Calculated properties

When Al on Si's site next to Au on Si's site in diamond cubic Si (space group Fd-3m) (charge +1, spin 1/2, about Cs symmetry, nucleus: Si with 3 Si at 2.34 to 2.36 Å and 1 Al at 2.42 Å, 6.13 Å from the atom with the most spin) is calculated with DD-PBE0 on HSE06 geometries, the N↑ − N↓ in the atom's Voronoi cell is 0.038 electrons.
We ran DD-PBE0 on HSE06 geometries on oxygen-site fluorine adjacent to an oxygen vacancy defect (F_O–Vac_O) in monoclinic HfO2 (space group P21/c) (charge 0, spin 1/2, on the O site with 4 Hf at a mean 2.20 Å and the O site with 3 Hf at a mean 2.08 Å, about C1 symmetry, nucleus: Hf with 5 O at 2.09 to 2.22 Å and 1 F at 2.21 Å, with the most spin) and found that its N↑ − N↓ in the atom's Voronoi cell is 0.340 electrons.
When carbon-site boron adjacent to silicon-site boron (B_C–B_Si) in 4H-SiC (4H polytype, charge -1, spin 1/2, on the hexagonal site of Si and the quasi-cubic site of C, about Cs symmetry, nucleus: Si with 3 C at 1.89 to 1.91 Å and 1 B at 1.94 Å, 1.94 Å from the atom with the most spin) is calculated with DFT-HSE06, the N↑ − N↓ in the atom's Voronoi cell is 0.010 electrons, the integrated s spin density inside the atomic PAW sphere is -0.002 electrons, the PAW-sphere p spin population of the atom is -0.002 electrons and the d-projected spin magnetization within the atom's PAW sphere is 0.006 electrons.